Calculated properties

CCSD(T)//ωB97X-D3(BJ) gives TaO(NH₂)₃(g) dissociating to TaO(NH₂)₂(g) and NH₂(g) (remark: not checked against measurements) a BDE at 0 K of 4.42 eV.

CCSD(T)//ωB97X-D3(BJ) gives the gas-phase dissociation LaH(vinyl)2 → LaH(vinyl) + C2H3 (remark: not checked against measurements) a BDE at 0 K of 3.37 eV.

r²SCAN-D4//ωB97X-D3(BJ) predicts that the dissociation of PtF₂ into PtF and F in the gas phase (remark: not checked against measurements) has a BDE at 0 K of 5.10 eV.

B2GP-PLYP-D3(BJ)//ωB97X-D3(BJ) predicts that the dissociation of CClI₂ into CClI and I in the gas phase (remark: not checked against measurements) has a BDE at 0 K of 1.87 eV.

B2GP-PLYP-D3(BJ)//ωB97X-D3(BJ) predicts that the gas-phase dissociation CF2Br2 → CFBr2 + F (remark: not checked against measurements) has a BDE at 0 K of 4.73 eV.

PBE0-D3(BJ)//ωB97X-D3(BJ) predicts that SnH₂(C₂H₄)(g) dissociating to SnH₂(g) and C₂H₄(g) (remark: not checked against measurements) has a BDE at 0 K of 0.64 eV.

PBE0-D3(BJ)//ωB97X-D3(BJ) predicts that the gas-phase dissociation Si(OH)(OMe)2 → Si(OH)(OMe) + OCH3 (remark: not checked against measurements) has a BDE at 0 K of 2.79 eV.

PBE0-D3(BJ)//ωB97X-D3(BJ) gives the gas-phase dissociation FeCl2(CO)3 → FeCl(CO)3 + Cl (remark: not checked against measurements; a ground state's spin is unsure) a BDE at 0 K of 2.72 eV.

r²SCAN-D4//ωB97X-D3(BJ) gives the gas-phase dissociation SnMe(OMe) → SnMe + OCH3 (remark: not checked against measurements) a BDE at 0 K of 3.23 eV.

CCSD(T)//ωB97X-D3(BJ) gives the dissociation of FCO into CO and F in the gas phase (remark: not checked against measurements) a BDE at 0 K of 1.41 eV.

r²SCAN-D4//ωB97X-D3(BJ) gives the gas-phase dissociation Ru(Me-amd)(CO)2 → Ru(CO)2 + Me-amd (Me-amd: N,N'-dimethylacetamidinato) (remark: not checked against measurements) a BDE at 0 K of 3.91 eV.

r²SCAN-D4//ωB97X-D3(BJ) gives the dissociation of SnFI into SnF and I in the gas phase (remark: not checked against measurements) a BDE at 0 K of 2.86 eV.